With r2SCAN+rVV10, we obtain for Fe2Ni7 in P-31m, #162 a D(E) averaged from about 0.4 eV below to about 0.4 eV above EF of 0.895 states/eV per atom, a spin polarization P close to the Fermi level of -64.45 % and a largest atomic spin magnetic moment of 2.998 μB.

Calculations on Pb at the Sc position (Pb(Sc)) in AlB2-type scandium diboride (1 in every 8 substituted) with PET-OMat-S (machine-learned potential) yield a substitution energy E_sub of 5.60 eV.